With r2SCAN+rVV10, we obtain for a surface Hf atom (bonded to 6 O; 2.1 Å below the adsorbate-free surface's top heavy atom) beside the adsorbed product of the step O-H* + (O)2Hf(NMe2)2* → (O)3Hf(NMe2)* + HNMe2 (earlier: Hf(NMe2)4 binds at O-H and loses NMe2 as HNMe2, then the grafted group loses NMe2 as HNMe2 to another O-H) on OH-terminated m-HfO2(-111) (terminal OH: 2.3 nm⁻², bridging OH: 2.3 nm⁻²) (surface concentration Γ = 0.76 nm⁻²) (remark: the product may have lower forms) a distance from Hf to its nearest bonded O neighbour of 2.04 Å and a length of the longest hafnium–oxygen bond of 2.18 Å. With detailed balance with unit sticking on rev-vdW-DF2, we obtain for c-C(CH2CH3)(SiH3)CHCHCHCH on CoSi2(110) with mixed Co/Si termination (remark: this method missed its lab check on binding energies) a log10(kd/s⁻¹) for desorption at 200 °C of 2.4, a log10(kd/s⁻¹) for desorption at 300 °C of 5.3 and a log10(kd/s⁻¹) for desorption at 400 °C of 7.3. Calculations on the gas-phase dissociative ionization e⁻ + toluene → Ph + CH3⁺ + 2 e⁻ with CCSD(T)//ωB97X-D3(BJ) yield a 0 K thermochemical limit for the reaction of 14.19 eV. With optB88-vdW//rev-vdW-DF2, we obtain for CO(ad) on Rh(111) precovered with the same species at an areal density of 9.9 nm⁻² (slab area 1.01 × 10⁻¹⁴ cm² per cell) (remark: the same calculation in rev-vdW-DF2 missed its lab check on clean surfaces) an adsorption energy ΔE_ads (exothermic negative) of -1.50 eV and a change in adsorption energy relative to the clean surface (positive = weaker binding) of 0.50 eV. With DFT-r2SCAN, we obtain for an O atom (bonded to 4 Zn; 3.48 Å from the defect) at interstitial H (charge +1; as a hydroxyl; nearest metals Zn at 2.4 Å, Zn at 2.4 Å, Zn at 2.4 Å, Zn at 2.5 Å and Zn at 2.5 Å) in a-In-Zn-O (cation ratio In:Zn = 1:5) (remark: not checked against measurements; a learned potential made the glass; without the cell's charged background, about 0.2 eV higher per unit of positive charge; with the core hole its sign may differ) an initial-state O 1s core-level shift (CLS) from the mean O binding energy in the defect-free film of 0.05 eV and an initial-state chemical shift of the O 1s XPS binding energy from the same atom's defect-free value of -0.02 eV. Calculations on the gas-phase reaction ZnCl(OtBu) → Zn(OtBu) + Cl with PBE0-D3(BJ) yield a Zn-L bond length in the reactant (L = leaving ligand, bound through Cl) of 2.068 Å, a total Mayer-Wiberg bond order to the leaving ligand of 0.52, a reciprocal of the compliance constant of the bond that breaks of 266 N/m, a q_Bader(leaving ligand) in the reactant of -0.57 e and an electronic bond dissociation energy without fragment relaxation of 443 kJ/mol. With harmonic transition-state theory on r2SCAN+rVV10//rev-vdW-DF2, we obtain for the reaction H2* → 2 H* on Al-terminated Al3Ti(110) (remark: the same calculation in rev-vdW-DF2 missed its lab check on barriers; DFT didn't follow the whole path) a log10 kf(200 °C) in s⁻¹ of 5.3, a log10 kf(300 °C) in s⁻¹ of 6.2, a log10 kf(400 °C) in s⁻¹ of 6.7, a log10 of the backward rate constant in site⁻¹ s⁻¹ at 300 °C and unit coverages of 7.0 and a log10 of the reaction probability per incident gas molecule at 300 °C of -5.1. Calculations on a Ga atom (bonded to 4 O; 3.42 Å from the defect) at interstitial H (charge -1; as a hydroxyl; nearest metals Zn at 2.4 Å, Ga at 2.5 Å, Zn at 2.6 Å, Ga at 2.7 Å and Zn at 2.7 Å) in amorphous In-Ga-Zn oxide (In:Ga:Zn = 1:2:1) with DFT-r2SCAN (remark: such values missed their lab check; a learned potential made the glass; it may ionize in a larger cell; metals trap two of the electrons, and in HSE06 such forms are almost never as stable as charge +1) yield a gallium-71 quadrupolar coupling C_Q of 8.0 MHz and a η (EFG) of 0.24. Calculations on cyclo[CCCHCHCH] adsorbed on Mo/Si-terminated tetragonal MoSi2(110) with rev-vdW-DF2 (remark: this method missed its lab check) yield a reaction energy of formation from gaseous CH4 and gaseous H2 of 4.70 eV. Calculations on the gas-phase dissociative electron attachment e⁻ + InMe(hfac) → In(hfac) + CH3⁻ (hfac: hexafluoroacetylacetonato) with PBE0-D3(BJ)//ωB97X-D3(BJ) (remark: not checked against measurements) yield a 0 K thermochemical limit for the reaction of 0.75 eV. Calculations on CH3C(CH3)NH on the Al-terminated (110) surface of Al3Ta with detailed balance with unit sticking on RPBE//rev-vdW-DF2 (remark: the same calculation in rev-vdW-DF2 missed its lab check on binding energies) yield a log10(kd/s⁻¹) for desorption at 200 °C of 10.6, a log10(kd/s⁻¹) for desorption at 300 °C of 11.7 and a log10(kd/s⁻¹) for desorption at 400 °C of 12.3. With DFT-PBEsol, we obtain for Bi cluster with 5 atoms on Ta(110) (most stable structure located, not reacted with the substrate) (remark: the same calculation in r2SCAN+rVV10 missed its lab check; a larger cell may hold a lower, longer shape) an energy gain per atom on clustering of isolated adatoms (positive if clustering is favourable) of 0.07 eV, a detachment energy of one atom to an isolated adatom of -0.01 eV, a cluster binding energy per atom with respect to atoms in vacuum (> 0 if bound) of 4.48 eV and a splitting energy into 3-atom + 2-atom adsorbed clusters of -0.03 eV. With ωB97M-V//ωB97X-D3(BJ), we obtain for the gas-phase dissociation V(NMe2)3⁺ → V(NMe2)2⁺ + NMe2 (remark: not checked against measurements) an energy change on dissociation at 0 K of 3.08 eV. Calculations on wurtzite AlN with 8.33% Ca and 8.33% Si on the cation sublattice ((0001) film, -3% biaxial strain, one Al40Ca4Si4N48 SQS) with DFT-r2SCAN (remark: not checked against measurements) yield a stiffened longitudinal acoustic velocity along c of 11.07 km s⁻¹. With DFT-PBEsol, we obtain for HfO2 with the monoclinic P21/c structure and dual cation substitution by Al (12.5%) and Nb (12.5%) (fully relaxed, single Hf24Al4Nb4O64 SQS) (remark: not checked against measurements) a relative energy (polar Pca2_1 phase = 0) of -66.3 meV per formula unit. Calculations on N2 on hydroxylated anatase TiO2(001) with 4.7 terminal OH per nm² (intact molecule, surface coverage 0.78 nm^-2) with r2SCAN+rVV10 (remark: the real surface's reconstruction is left out) yield a distortion energy of the surface on adsorption of 0.00 eV, an adsorbate preparation energy of 0.00 eV, an interaction energy of the deformed adsorbate and surface of -0.18 eV, a non-local dispersion part of the adsorption energy of -0.08 eV, a ΔZPVE upon adsorption of 0.02 eV and an ω_max of the adsorbate (harmonic) of 2433 cm-1. With DFT-r2SCAN, we obtain for an O atom (bonded to 2 In and 2 Zn; 3.18 Å from the defect) at an O vacancy (charge 0; the missing O was bonded to 1 In and 3 Zn; nearest metals In at 1.7 Å, Zn at 1.7 Å, Zn at 1.7 Å, Zn at 2.6 Å and Zn at 3.3 Å) in a-In-Zn-O (cation ratio In:Zn = 1:1) (remark: such values missed their lab check; a learned potential made the glass) a C_Q(¹⁷O) of -2.74 MHz and a η (EFG) of 0.31. With DFT (LDA), we obtain for polar orthorhombic (Pca21) Hf0.5Zr0.5O2 with Si on 6.25% of the cation sites ((001) film at -3% biaxial strain, one quasi-random Hf15Zr15Si2O64 cell, uniform polarization reversal with the polar and spacer layers swapping roles) (remark: the same calculation in r2SCAN+rVV10 missed its lab check; real films switch at far lower fields) a homogeneous-switching coercive field from the path's steepest slope, forward of 19.2 MV/cm and an intrinsic switching field from the maximum slope of the energy path, backward of 15.1 MV/cm. Calculations on a two-atom system of uncharged K and Ag in free space (lowest state found, repulsive part of V(R), classical collision of moving K with stationary Ag, lab-frame projectile energy) with scalar-relativistic r2SCAN (remark: not checked against measurements) yield a nuclear stopping cross-section εn at an incident energy of 136 eV of 217 eV Å², a nuclear stopping cross-section εn at an incident energy of 409 eV of 395 eV Å², a nuclear stopping cross-section εn at an incident energy of 1362 eV of 716 eV Å² and a nuclear stopping cross-section εn at an incident energy of 4087 eV of 1060 eV Å². With DFT-HSE06, we obtain for LuNiB4 (Pbam, No. 55) (r2SCAN cell and atomic positions, with b > a > c) an areal ballistic conductance for transport normal to the (111) plane of 0.514 ×10¹⁵ S/m². With r2SCAN-D4//ωB97X-D3(BJ), we obtain for the gas-phase abstraction Rh(EtCp)(chd) + H → Rh(cyclo[C(CHCH3)CHCHCHCH])(chd) + H2 (chd: 1,3-cyclohexadiene) (remark: the same calculation in ωB97M-V missed its lab check on transition metals' reaction enthalpies) an enthalpy of reaction at 298 K of -83.0 kJ/mol. Calculations on the gas-phase dissociative electron attachment e⁻ + Zr(MeCp)2 → Zr(MeCp) + MeCp⁻ with PBE0-D3(BJ)//ωB97X-D3(BJ) (remark: not checked against measurements; a ground state's spin is unsure) yield a 0 K thermochemical limit for the reaction of 3.11 eV. With DFT-PBEsol, we obtain for Cu at the Ru/TiN coincidence phase boundary, (0001) plane of Ru against the Ti-terminated (111) plane of TiN (one solute per 1.01 nm² of interface, lattice-matched at 16:13 surface cells with a 13.9° twist, mismatch strain of 0.3% and 0.3% taken up by TiN) (remark: the same calculation in r2SCAN missed its lab check; an idealized interface, with no sites tried inside the TiN; the conductor would break within itself first) a Rice-Wang change in cleavage work per impurity atom (negative when embrittling), impurity left on the TiN side of the cleaved interface of -0.09 eV. Calculations on an isolated pair of neutral K and La atoms (lowest electronic state found, relative to the separate atoms) with scalar-relativistic MP2 (remark: not checked against measurements) yield a V(r = 1 Å) of 184.5 eV, a V(r = 1.1 Å) of 126.1 eV, a V(r = 1.2 Å) of 86.91 eV, a V(r = 1.3 Å) of 61.71 eV, a V(r = 1.4 Å) of 44.10 eV and a V(r = 1.5 Å) of 31.89 eV.